{"formula": "ZnNaSb", "sg": "P4/nmm", "case": "V_Na⁰, under -1.5% of biaxial strain in the (001) plane, 24-atom cell, from the pure elements", "xc": "DFT-LDA", "remark": "doubtful: it includes the strain energy of another functional's geometry", "formation enthalpy [eV]": 1.2}
{"formula": "Cu₅Ag₂ (100)", "sg": "I4/mmm", "case": "5.5 Å film", "xc": "HSE06 hybrid DFT", "electronic density of states near the Fermi level (within about 0.2 eV) [states/eV per atom]": 0.294}
{"formula": "Al₉WNbTi", "sg": "Cm", "case": "V_Al⁰ (next to 8 Al, 1 Nb and 3 Ti), 36-atom cell, from the pure elements", "xc": "DFT (PBEsol)", "formation enthalpy [eV]": 2.4}
{"formula": "LaPtSiGe", "sg": "Amm2", "xc": "PET-OMat-S (machine-learned potential)", "transverse sound velocity v_t of the polycrystalline aggregate [km/s]": 2.363, "Debye temperature (elastic) [K]": 286.4}
{"formula": "PtIr₃Sr₄Si₄", "sg": "I4̄2m", "xc": "r2SCAN meta-GGA", "V/N [A^3/atom]": 25}
{"formula": "Al₂GaSc₄N₇", "sg": "Cm", "xc": "HSEsol", "computed largest eigenvalue gap in the neighborhood of the Fermi level [eV]": 1.773, "computed electronic gap between occupied and empty levels [eV]": 1.773}
{"formula": "NbSiSe", "sg": "P4/nmm", "case": "sheet, 3 layers", "xc": "HSE06+D3(BJ)", "computed energy band gap [eV]": 0.0}
{"formula": "C15 NbCr2", "sg": "Fd-3m", "case": "In substituting for Cr, 1 in 16", "xc": "DFT-LDA", "remark": "doubtful: it includes the strain energy of another functional's geometry", "substitution energy [eV]": 1.0}
{"formula": "Ru₃WTa₄", "sg": "I4/mmm", "case": "Zr_Ta, 1 in 16", "xc": "HISS", "electronic density of states near the Fermi level (within about 0.4 eV) [states/eV per atom]": 0.414}
{"formula": "PbTe₂", "sg": "I4/mcm", "xc": "PET-MAD-S 1.6 (machine-learned potential)", "E_f [eV per atom]": -0.3}
{"formula": "NbFrF₆ (112̄0)", "sg": "R3̄", "case": "12.2 Å film", "xc": "HSE06 hybrid DFT", "computed direct band gap [eV]": 7.462}
{"formula": "RhIr₈ (100)", "sg": "I4/mmm", "case": "8.1 Å film", "xc": "DFT (PBEsol)", "γ_surf [J/m2]": 3.4}